DFT results

Formula, Symmetry, System, Method, Remark, Result, measured
rhombohedral AgAu5AlSn, R3m, same cell size and shape as AgCu5AlSn, DFT (PBEsol), -, mean density of states in a window of roughly ±0.2 eV centred on EF 0.234 states/eV per atom, -
orthorhombic CoNiSn2, Pmm2, +1.2% strain applied along the [100] axis, DFT (PBE), -, mean density of states in a window of roughly ±0.2 eV centred on EF 0.613 states/eV per atom; mean Fermi velocity ⟨vF⟩ 2.849 10⁵ m/s; DOS spin polarization near EF -54.56 %; maximum site-projected spin moment 0.485 μB; E_strained − E_unstrained 0.351 meV per atom; tension-positive uniaxial stress 0.248 GPa, -
tr6-CaSi2, -, -, r2SCAN meta-GGA, -, unit cell dimension a 3.867 Å; lattice parameter c 30.39 Å; theoretical density 2.436 g/cc; average nearest-neighbour interatomic distance 2.607 Å, "a = 3.88, c = 30.4 Å (C12 (CaSi2 type), hexagonal axes), density 2.5 g/cm³ (C12)"
LaRu3Pb2, P6/mmm, at 3 GPa, DFT (PBE), -, mean density of states in a window of roughly ±0.2 eV centred on EF 1.061 states/eV per atom; DOS spin polarization near EF -14.69 %; maximum site-projected spin moment 0.254 μB, -
orthorhombic tridymite (SiO2), C2221, -2.4% biaxial strain in the (100) plane, HSE06@PBE, "doubtful: differences from other cells or methods may come from unequal k-meshes, smearings or other settings", calculated band-gap energy 7.5 eV, unstrained SiO2 (phase not stated): band gap 9.0 eV (indirect)
monoclinic Mg4TiSnO8, P2/m, -, DFT (PBEsol), -, compression modulus 146 GPa, -
tetragonal TaNbSe8, P422, -, DFT (PBEsol), -, c33 136.6 GPa; c44 26.78 GPa, -
SiP, -, sheet, HSE06@PBE, -, valence band maximum below the vacuum level 6.2 eV, -
tetragonal LLTO (LiLaTi2O6), -, -, SevenNet-l3i5 (machine-learned potential), -, c44 67.05 GPa; isotropic Poisson ratio (VRH) 0.302; longitudinal wave speed cL in a polycrystal 7.781 km/s; transverse sound velocity vt of the polycrystalline aggregate 4.143 km/s; ΘD (elastic) 604.4 K, -
wurtzite BP, P63mc, -, DFT (PBEsol), -, isotropic shear modulus μ (Hill approximation) 164.0 GPa; Young's modulus (Voigt–Reuss–Hill average) 372.2 GPa; c11 413.1 GPa; c12 63.04 GPa; c13 27.57 GPa, "BP (F-43m): shear modulus 136 GPa, Young's modulus 324 GPa"
2H-ZnS, -, -, DFT (PBEsol), -, total energy with respect to the P3m1 structure 1.99 meV per atom, -
orthorhombic Ba2TiSnO6, Amm2, +0.8% strain applied along the [100] axis, optB88-vdW, doubtful, harmonic mean of the directional hole effective masses 1.165 m₀, -